Relaxed structures from a DFT study of COOH adsorbed on Ir(111) precovered with 3.9 CO per nm²

They can include metastable forms and reference structures, such as a clean host or a free molecule. Learned potentials proposed many of the starting structures, and made any amorphous part.

A slab (C5HIr96O6), relaxed in rev-vdW-DF2 with the first 64 atoms held:
108
Lattice="10.9144 0 0 -5.4572 9.4522 0 0 0 27.5" pbc="T T F"
Ir 1.364 0.788 6
Ir 4.093 0.788 6
Ir 6.822 0.788 6
Ir 9.55 0.788 6
Ir 0 3.151 6
Ir 2.729 3.151 6
Ir 5.457 3.151 6
Ir 8.186 3.151 6
Ir -1.364 5.514 6
Ir 1.364 5.514 6
Ir 4.093 5.514 6
Ir 6.822 5.514 6
Ir -2.729 7.877 6
Ir 0 7.877 6
Ir 2.729 7.877 6
Ir 5.457 7.877 6
Ir 0 0 8.228
Ir 2.729 0 8.228
Ir 5.457 0 8.228
Ir 8.186 0 8.228
Ir -1.364 2.363 8.228
Ir 1.364 2.363 8.228
Ir 4.093 2.363 8.228
Ir 6.822 2.363 8.228
Ir -2.729 4.726 8.228
Ir 0 4.726 8.228
Ir 2.729 4.726 8.228
Ir 5.457 4.726 8.228
Ir -4.093 7.089 8.228
Ir -1.364 7.089 8.228
Ir 1.364 7.089 8.228
Ir 4.093 7.089 8.228
Ir 0 1.575 10.456
Ir 2.729 1.575 10.456
Ir 5.457 1.575 10.456
Ir 8.186 1.575 10.456
Ir -1.364 3.938 10.456
Ir 1.364 3.938 10.456
Ir 4.093 3.938 10.456
Ir 6.822 3.938 10.456
Ir -2.729 6.301 10.456
Ir 0 6.301 10.456
Ir 2.729 6.301 10.456
Ir 5.457 6.301 10.456
Ir -4.093 8.665 10.456
Ir -1.364 8.665 10.456
Ir 1.364 8.665 10.456
Ir 4.093 8.665 10.456
Ir 1.364 0.788 12.684
Ir 4.093 0.788 12.684
Ir 6.822 0.788 12.684
Ir 9.55 0.788 12.684
Ir 0 3.151 12.684
Ir 2.729 3.151 12.684
Ir 5.457 3.151 12.684
Ir 8.186 3.151 12.684
Ir -1.364 5.514 12.684
Ir 1.364 5.514 12.684
Ir 4.093 5.514 12.684
Ir 6.822 5.514 12.684
Ir -2.729 7.877 12.684
Ir 0 7.877 12.684
Ir 2.729 7.877 12.684
Ir 5.457 7.877 12.684
Ir 5.462 0.005 14.909
Ir 8.19 0.011 14.907
Ir 1.371 2.362 14.887
Ir 4.099 2.356 14.893
Ir 6.828 2.352 14.919
Ir 9.537 2.355 14.901
Ir -2.728 4.729 14.892
Ir 0.006 4.733 14.88
Ir 2.752 4.735 14.94
Ir 5.458 4.721 14.906
Ir -4.082 7.094 14.923
Ir -1.374 7.087 14.908
Ir 1.378 7.093 14.91
Ir 4.092 7.085 14.911
Ir -2.735 9.429 14.898
Ir 5.457 9.437 14.897
Ir 2.7 1.571 17.038
Ir -1.326 3.933 17.049
Ir 6.845 3.958 17.047
Ir 0.026 1.594 17.052
Ir 1.351 3.926 17.06
Ir 4.112 3.925 17.12
Ir 0.019 6.291 17.065
Ir 5.469 6.29 17.062
Ir -1.338 8.665 17.064
Ir 1.356 8.671 17.068
Ir 4.095 8.656 17.059
Ir 5.436 1.573 17.217
Ir 8.211 1.575 17.307
Ir -2.692 6.275 17.306
Ir 2.735 6.304 17.315
Ir -4.094 8.684 17.313
C 4.955 2.2 19.048
C 8.357 1.563 19.143
C -2.613 6.12 19.142
C -4.185 8.832 19.148
O 4.396 3.333 19.177
C 2.74 6.317 19.158
H 5.571 0.672 19.956
O 5.15 1.528 20.179
O 8.448 1.548 20.297
O -2.558 6.02 20.292
O 2.74 6.322 20.313
O -4.243 8.926 20.299

A slab (C5HIr96O6), relaxed in rev-vdW-DF2 with the first 64 atoms held:
108
Lattice="10.9144 0 0 -5.4572 9.4522 0 0 0 27.5" pbc="T T F"
Ir 1.364 0.788 6
Ir 4.093 0.788 6
Ir 6.822 0.788 6
Ir 9.55 0.788 6
Ir 0 3.151 6
Ir 2.729 3.151 6
Ir 5.457 3.151 6
Ir 8.186 3.151 6
Ir -1.364 5.514 6
Ir 1.364 5.514 6
Ir 4.093 5.514 6
Ir 6.822 5.514 6
Ir -2.729 7.877 6
Ir 0 7.877 6
Ir 2.729 7.877 6
Ir 5.457 7.877 6
Ir 0 0 8.228
Ir 2.729 0 8.228
Ir 5.457 0 8.228
Ir 8.186 0 8.228
Ir -1.364 2.363 8.228
Ir 1.364 2.363 8.228
Ir 4.093 2.363 8.228
Ir 6.822 2.363 8.228
Ir -2.729 4.726 8.228
Ir 0 4.726 8.228
Ir 2.729 4.726 8.228
Ir 5.457 4.726 8.228
Ir -4.093 7.089 8.228
Ir -1.364 7.089 8.228
Ir 1.364 7.089 8.228
Ir 4.093 7.089 8.228
Ir 0 1.575 10.456
Ir 2.729 1.575 10.456
Ir 5.457 1.575 10.456
Ir 8.186 1.575 10.456
Ir -1.364 3.938 10.456
Ir 1.364 3.938 10.456
Ir 4.093 3.938 10.456
Ir 6.822 3.938 10.456
Ir -2.729 6.301 10.456
Ir 0 6.301 10.456
Ir 2.729 6.301 10.456
Ir 5.457 6.301 10.456
Ir -4.093 8.665 10.456
Ir -1.364 8.665 10.456
Ir 1.364 8.665 10.456
Ir 4.093 8.665 10.456
Ir 1.364 0.788 12.684
Ir 4.093 0.788 12.684
Ir 6.822 0.788 12.684
Ir 9.55 0.788 12.684
Ir 0 3.151 12.684
Ir 2.729 3.151 12.684
Ir 5.457 3.151 12.684
Ir 8.186 3.151 12.684
Ir -1.364 5.514 12.684
Ir 1.364 5.514 12.684
Ir 4.093 5.514 12.684
Ir 6.822 5.514 12.684
Ir -2.729 7.877 12.684
Ir 0 7.877 12.684
Ir 2.729 7.877 12.684
Ir 5.457 7.877 12.684
Ir 5.476 0.011 14.896
Ir 8.185 0.011 14.909
Ir 10.911 0 14.882
Ir -1.365 2.363 14.903
Ir 1.364 2.38 14.897
Ir 4.101 2.368 14.891
Ir 6.825 2.353 14.917
Ir -2.721 4.72 14.881
Ir 0.016 4.735 14.921
Ir 2.734 4.713 14.946
Ir 5.452 4.726 14.926
Ir -1.349 7.085 14.898
Ir 1.364 7.081 14.92
Ir 4.096 7.076 14.912
Ir 6.813 7.074 14.9
Ir -2.722 9.445 14.886
Ir 2.709 1.525 17.042
Ir 6.877 3.955 17.047
Ir 0.023 1.547 17.051
Ir -1.376 3.948 17.062
Ir 4.113 3.932 17.111
Ir -2.717 6.297 17.06
Ir 2.741 6.327 17.073
Ir -4.083 8.671 17.056
Ir -1.373 8.677 17.052
Ir 1.371 8.678 17.069
Ir 4.113 8.662 17.066
Ir 5.437 1.571 17.216
Ir 8.217 1.574 17.315
Ir 1.377 3.908 17.293
Ir -0.004 6.33 17.305
Ir 5.478 6.31 17.304
C 4.97 2.209 19.045
C 8.358 1.565 19.149
C 1.374 3.75 19.134
C 5.487 6.328 19.149
C -0.083 6.508 19.137
O 4.414 3.345 19.167
H 5.581 0.69 19.974
O 5.169 1.553 20.183
O 8.445 1.553 20.303
O 1.365 3.65 20.285
O 5.495 6.342 20.304
O -0.133 6.643 20.285

A slab (C5HIr96O6), relaxed in rev-vdW-DF2 with the first 64 atoms held:
108
Lattice="10.9144 0 0 -5.4572 9.4522 0 0 0 27.5" pbc="T T F"
Ir 1.364 0.788 6
Ir 4.093 0.788 6
Ir 6.822 0.788 6
Ir 9.55 0.788 6
Ir 0 3.151 6
Ir 2.729 3.151 6
Ir 5.457 3.151 6
Ir 8.186 3.151 6
Ir -1.364 5.514 6
Ir 1.364 5.514 6
Ir 4.093 5.514 6
Ir 6.822 5.514 6
Ir -2.729 7.877 6
Ir 0 7.877 6
Ir 2.729 7.877 6
Ir 5.457 7.877 6
Ir 0 0 8.228
Ir 2.729 0 8.228
Ir 5.457 0 8.228
Ir 8.186 0 8.228
Ir -1.364 2.363 8.228
Ir 1.364 2.363 8.228
Ir 4.093 2.363 8.228
Ir 6.822 2.363 8.228
Ir -2.729 4.726 8.228
Ir 0 4.726 8.228
Ir 2.729 4.726 8.228
Ir 5.457 4.726 8.228
Ir -4.093 7.089 8.228
Ir -1.364 7.089 8.228
Ir 1.364 7.089 8.228
Ir 4.093 7.089 8.228
Ir 0 1.575 10.456
Ir 2.729 1.575 10.456
Ir 5.457 1.575 10.456
Ir 8.186 1.575 10.456
Ir -1.364 3.938 10.456
Ir 1.364 3.938 10.456
Ir 4.093 3.938 10.456
Ir 6.822 3.938 10.456
Ir -2.729 6.301 10.456
Ir 0 6.301 10.456
Ir 2.729 6.301 10.456
Ir 5.457 6.301 10.456
Ir -4.093 8.665 10.456
Ir -1.364 8.665 10.456
Ir 1.364 8.665 10.456
Ir 4.093 8.665 10.456
Ir 1.364 0.788 12.684
Ir 4.093 0.788 12.684
Ir 6.822 0.788 12.684
Ir 9.55 0.788 12.684
Ir 0 3.151 12.684
Ir 2.729 3.151 12.684
Ir 5.457 3.151 12.684
Ir 8.186 3.151 12.684
Ir -1.364 5.514 12.684
Ir 1.364 5.514 12.684
Ir 4.093 5.514 12.684
Ir 6.822 5.514 12.684
Ir -2.729 7.877 12.684
Ir 0 7.877 12.684
Ir 2.729 7.877 12.684
Ir 5.457 7.877 12.684
Ir 5.469 0.009 14.899
Ir 8.194 0.008 14.914
Ir 1.363 2.36 14.888
Ir 4.105 2.356 14.89
Ir 6.828 2.351 14.918
Ir 9.545 2.355 14.902
Ir 0.006 4.743 14.898
Ir 2.757 4.723 14.921
Ir 5.462 4.725 14.922
Ir 8.185 4.725 14.883
Ir -4.094 7.094 14.927
Ir -1.351 7.089 14.903
Ir 1.364 7.088 14.914
Ir 4.112 7.088 14.909
Ir -2.726 9.433 14.891
Ir 5.467 9.433 14.904
Ir 2.701 1.574 17.032
Ir 0.024 1.592 17.055
Ir -1.351 3.942 17.06
Ir 1.372 3.921 17.059
Ir 4.074 3.925 17.123
Ir 6.879 3.951 17.05
Ir -2.701 6.277 17.065
Ir 2.732 6.306 17.066
Ir -1.339 8.668 17.055
Ir 1.367 8.67 17.07
Ir 4.088 8.656 17.068
Ir 5.436 1.576 17.206
Ir 8.213 1.575 17.315
Ir 0.012 6.296 17.317
Ir 5.461 6.283 17.288
Ir -4.07 8.684 17.306
C 4.955 2.194 19.04
C 8.358 1.559 19.149
C 5.394 6.194 19.132
C -3.938 8.852 19.139
O 4.38 3.319 19.17
C 0.018 6.304 19.158
H 5.592 0.677 19.955
O 5.16 1.529 20.173
O 8.446 1.541 20.303
O 5.354 6.141 20.284
O 0.023 6.322 20.315
O -3.841 8.962 20.285

A slab (C4Ir96O4), relaxed in rev-vdW-DF2 with the first 64 atoms held:
104
Lattice="10.9144 0 0 -5.4572 9.4522 0 0 0 27.5" pbc="T T F"
Ir 1.364 0.788 6
Ir 4.093 0.788 6
Ir 6.822 0.788 6
Ir 9.55 0.788 6
Ir 0 3.151 6
Ir 2.729 3.151 6
Ir 5.457 3.151 6
Ir 8.186 3.151 6
Ir -1.364 5.514 6
Ir 1.364 5.514 6
Ir 4.093 5.514 6
Ir 6.822 5.514 6
Ir -2.729 7.877 6
Ir 0 7.877 6
Ir 2.729 7.877 6
Ir 5.457 7.877 6
Ir 0 0 8.228
Ir 2.729 0 8.228
Ir 5.457 0 8.228
Ir 8.186 0 8.228
Ir -1.364 2.363 8.228
Ir 1.364 2.363 8.228
Ir 4.093 2.363 8.228
Ir 6.822 2.363 8.228
Ir -2.729 4.726 8.228
Ir 0 4.726 8.228
Ir 2.729 4.726 8.228
Ir 5.457 4.726 8.228
Ir -4.093 7.089 8.228
Ir -1.364 7.089 8.228
Ir 1.364 7.089 8.228
Ir 4.093 7.089 8.228
Ir 0 1.575 10.456
Ir 2.729 1.575 10.456
Ir 5.457 1.575 10.456
Ir 8.186 1.575 10.456
Ir -1.364 3.938 10.456
Ir 1.364 3.938 10.456
Ir 4.093 3.938 10.456
Ir 6.822 3.938 10.456
Ir -2.729 6.301 10.456
Ir 0 6.301 10.456
Ir 2.729 6.301 10.456
Ir 5.457 6.301 10.456
Ir -4.093 8.665 10.456
Ir -1.364 8.665 10.456
Ir 1.364 8.665 10.456
Ir 4.093 8.665 10.456
Ir 1.364 0.788 12.684
Ir 4.093 0.788 12.684
Ir 6.822 0.788 12.684
Ir 9.55 0.788 12.684
Ir 0 3.151 12.684
Ir 2.729 3.151 12.684
Ir 5.457 3.151 12.684
Ir 8.186 3.151 12.684
Ir -1.364 5.514 12.684
Ir 1.364 5.514 12.684
Ir 4.093 5.514 12.684
Ir 6.822 5.514 12.684
Ir -2.729 7.877 12.684
Ir 0 7.877 12.684
Ir 2.729 7.877 12.684
Ir 5.457 7.877 12.684
Ir 0 0.001 14.887
Ir 8.191 0.005 14.911
Ir 1.36 2.377 14.902
Ir 4.1 2.372 14.891
Ir 6.837 2.359 14.907
Ir 9.549 2.361 14.909
Ir -2.716 4.723 14.889
Ir 0.013 4.729 14.932
Ir 2.715 4.72 14.911
Ir 5.458 4.736 14.911
Ir -1.357 7.076 14.903
Ir 1.362 7.074 14.915
Ir 4.096 7.076 14.915
Ir 6.812 7.073 14.908
Ir -2.729 9.444 14.894
Ir 0.015 9.444 14.884
Ir 0.022 1.547 17.061
Ir 2.759 1.541 17.063
Ir 5.45 1.565 17.067
Ir -1.382 3.938 17.071
Ir 4.118 3.915 17.065
Ir 6.839 3.932 17.065
Ir -2.72 6.292 17.066
Ir 2.746 6.307 17.067
Ir -4.079 8.675 17.065
Ir -1.362 8.682 17.059
Ir 1.365 8.67 17.063
Ir 4.116 8.66 17.067
Ir 8.198 1.568 17.314
Ir 1.396 3.903 17.297
Ir -0.002 6.324 17.304
Ir 5.473 6.297 17.309
C 1.478 3.747 19.136
C -0.085 6.464 19.142
C 8.206 1.56 19.157
C 5.47 6.284 19.153
O 8.211 1.556 20.313
O 1.531 3.645 20.286
O 5.469 6.277 20.309
O -0.14 6.552 20.293
